DFT results

PET-OMat-S (machine-learned potential) run on Al5PAs4 (Imm2) finished: formation energy from the elements = -0.51 eV/atom
PET-OMat-S (machine-learned potential) run on Mn2Fe3 (Fmmm) finished: formation energy from the elements = 0.06 eV/atom
MACE-MPA-0 (machine-learned potential) run on ordered Si1.5Ge0.5C (P2_1) finished: formation energy from the elements = 0.14 eV/atom
LDA run on SrPd2As2 (I4/mmm) (remark: doubtful: it includes the strain energy of another functional's geometry) finished: formation energy from the elements = -0.80 eV/atom
PBE run on Ti3CN2 (Immm) (remark: doubtful: it includes the strain energy of another functional's geometry) finished: formation energy from the elements = -1.47 eV/atom
LDA run on Pb6S3Se2Te (C2/m) (remark: doubtful: it includes the strain energy of another functional's geometry) finished: formation energy from the elements = -0.54 eV/atom
PBE run on NaNbO2 (P6_3/mmc) finished: formation energy from the elements = -2.23 eV/atom
PBEsol+D3 run on BiSb3Te6 (Cm), nanosheet, 1 ML (remark: doubtful: it includes the strain energy of another functional's geometry) finished: formation energy from the elements = -0.05 eV/atom
PET-OMAD-S (machine-learned potential) run on hexagonal MoP finished: formation energy from the elements = -0.76 eV/atom
PBEsol run on ordered MgSe0.5Te0.5 (Pmn2_1) finished: formation energy from the elements = -1.01 eV/atom
PBEsol run on ScGaO3 (R32) finished: formation energy from the elements = -2.75 eV/atom
PBE run on HfZrSiGeO8 (I-4) finished: formation energy from the elements = -2.77 eV/atom
PET-OMAD-S (machine-learned potential) run on La4N2S3 (Pnnm) (remark: doubtful: it relaxed to a cell whose proportions differ from the given one's by over 8%) finished: formation energy from the elements = -1.77 eV/atom
PBE+D3(BJ) run on TaSe2 (P6_3/mmc), nanosheet, 1 ML finished: formation energy from the elements = -0.69 eV/atom
LDA run on Y3Sb2P (Immm) finished: formation energy from the elements = -1.38 eV/atom
PBE+D3(BJ) run on AgGaBr4 (Cmcm) finished: formation energy from the elements = -0.82 eV/atom
PBE+D3(BJ) run on orthorhombic SiP (Cmc21) finished: formation energy from the elements = -0.14 eV/atom [experimental value: formation enthalpy = -61.9 kJ/mol (298 K)]
SevenNet-l3i5 (machine-learned potential) run on SbPO5 (C2/c) finished: formation energy from the elements = -1.76 eV/atom
PBE run on Rb4SeS4 (P-43m) finished: formation energy from the elements = -0.67 eV/atom
revPBE run on RuPdSi4 (R-3m) (remark: doubtful: it includes the strain energy of another functional's geometry) finished: formation energy from the elements = -0.25 eV/atom
SevenNet-0 (machine-learned potential) run on A15 Nb3Ga (Pm-3n) finished: formation energy from the elements = -0.19 eV/atom
SevenNet-0 (machine-learned potential) run on La4BiSb (I4mm) finished: formation energy from the elements = -0.83 eV/atom
MACE-MPA-0 (machine-learned potential) run on SnCuO2 (P4mm), sheet, 1 layer (remark: doubtful: it includes the strain energy of another functional's geometry) finished: formation energy from the elements = -0.96 eV/atom
PBE+D3 run on Zn2GaIn3O8 (R-3m) (remark: doubtful: it includes the strain energy of another functional's geometry) finished: formation energy from the elements = -1.64 eV/atom
PET-OMat-S (machine-learned potential) run on WTiMo2Te8 (Pm), nanosheet, 1 ML (remark: doubtful: it includes the strain energy of another functional's geometry) finished: formation energy from the elements = -0.26 eV/atom
LDA run on Sc2VN3 (P-3m1) finished: formation energy from the elements = -2.04 eV/atom
PBEsol run on H4Pb2CuO4Br2 (P4mm) finished: formation energy from the elements = -1.02 eV/atom
MACE-MPA-0 (machine-learned potential) run on SrCu2O3 (Cmmm) finished: formation energy from the elements = -1.46 eV/atom
PET-OMat-S (machine-learned potential) run on WC-type MoN (P-6m2) finished: formation energy from the elements = -0.40 eV/atom [experimental value: MoN (phase not stated): formation enthalpy = -70 kJ/mol]
PBEsol run on NaAgClBr (R3m) finished: formation energy from the elements = -1.07 eV/atom
r²SCAN run on NaBiSO (I4_1md) finished: formation energy from the elements = -1.02 eV/atom
optB88-vdW run on WMoTe4 (Pmma) (remark: doubtful: it includes the strain energy of another functional's geometry) finished: formation energy from the elements = -0.08 eV/atom